First-principles data

crystal  symmetry  system  method  remark  result
Ba3Cd3SbAs2H3  R3  -  HSEsol  -  lowest optical phonon at the zone centre (negative if imaginary) 60.69 cm⁻¹
In4BP5  R3m  at the lattice parameters of Ga4BP5  PET-OMAD-S (machine-learned potential)  -  lowest optical phonon at the zone centre (negative if imaginary) -46.81 cm⁻¹
MnCuZn6  P4/mmm  biaxially strained by -1% in the (001) plane  HSE06  -  lowest optical phonon at the zone centre (negative if imaginary) 82.71 cm⁻¹
L12 Fe3Pt  Pm-3m  -3% biaxial strain in the (111) plane  MEAM (force field)  -  lowest optical phonon at the zone centre (negative if imaginary) 140.9 cm⁻¹
MgSc2HfO6  R-3  -  r²SCAN  -  lowest optical phonon at the zone centre (negative if imaginary) 133.9 cm⁻¹; mean lattice thermal conductivity at 300 K 9.286 W/(m K); lattice thermal conductivity across the c axis at 300 K 11.23 W/(m K); lattice thermal conductivity along the c axis at 300 K 5.389 W/(m K); mean lattice thermal conductivity at 300 K with a single isotope of each element 9.322 W/(m K)
RbInSe  Cmcm  -  LDA  -  lowest optical phonon at the zone centre (negative if imaginary) 42.84 cm⁻¹
Ag2ZnO2  Ibam  -  SevenNet-0 (machine-learned potential)  -  lowest optical phonon at the zone centre (negative if imaginary) 43.57 cm⁻¹
ZnAlAsTe  R3m  -  PBEsol  -  lowest optical phonon at the zone centre (negative if imaginary) 52.60 cm⁻¹
NaLa2FeO6  R-3  -  r²SCAN  -  lowest optical phonon at the zone centre (negative if imaginary) 80.92 cm⁻¹
CaAu2Ge2  I4/mmm  -  PET-OMat-S (machine-learned potential)  -  lowest optical phonon at the zone centre (negative if imaginary) 11.58 cm⁻¹
hexagonal InFeO3  P63/mmc  at 12 GPa  HSE06  not the ground state  lowest optical phonon at the zone centre (negative if imaginary) 82.11 cm⁻¹
Ba3Al2MoO9  P-3m1  6 GPa  r²SCAN  -  lowest optical phonon at the zone centre (negative if imaginary) 120.1 cm⁻¹
Ti2ZnIn  P4/mmm  -  r²SCAN  -  lowest optical phonon at the zone centre (negative if imaginary) 143.5 cm⁻¹
Ag2CuAsS4  I-42m  -  r²SCAN  -  lowest optical phonon at the zone centre (negative if imaginary) 41.96 cm⁻¹
WPt5  P-62m  1.5 GPa  r²SCAN  -  lowest optical phonon at the zone centre (negative if imaginary) 74.82 cm⁻¹
CaTl2I4  C2/m  -2.4% uniaxial strain along [010]  PBEsol  -  lowest optical phonon at the zone centre (negative if imaginary) 23.15 cm⁻¹; mean electronic relative permittivity 4.957; long-wavelength refractive index (mean over directions) 2.226
In3P2As  P3m1  -  r²SCAN  -  lowest optical phonon at the zone centre (negative if imaginary) 44.72 cm⁻¹; mean lattice thermal conductivity at 300 K 32.89 W/(m K); lattice thermal conductivity across the c axis at 300 K 33.25 W/(m K); lattice thermal conductivity along the c axis at 300 K 32.17 W/(m K); mean lattice thermal conductivity at 300 K with a single isotope of each element 33.00 W/(m K)
Cu2SiO3  Cmc21  biaxially strained by -1.6% in the (100) plane  HSE06+D3(BJ)  -  lowest optical phonon at the zone centre (negative if imaginary) 54.23 cm⁻¹
In2GaAlP4  Pm  -  GFN1-xTB (tight binding)  -  lowest optical phonon at the zone centre (negative if imaginary) 44.95 cm⁻¹
TiS  P-62m  -  r²SCAN  -  lowest optical phonon at the zone centre (negative if imaginary) 104.3 cm⁻¹
Sr2ZnO3  Immm  -  PBEsol  -  lowest optical phonon at the zone centre (negative if imaginary) -93.48 cm⁻¹
Na2SrPbCl6  R3  -  PBEsol  -  lowest optical phonon at the zone centre (negative if imaginary) 60.26 cm⁻¹; mean electronic relative permittivity 3.062; long-wavelength refractive index (mean over directions) 1.750; birefringence (extraordinary less ordinary index) -0.012
La2NiZn  Amm2  1.5 GPa  PBEsol  -  lowest optical phonon at the zone centre (negative if imaginary) 52.76 cm⁻¹
ZrTiNb2N2  Pm  -  PET-OMat-S (machine-learned potential)  -  lowest optical phonon at the zone centre (negative if imaginary) 115.9 cm⁻¹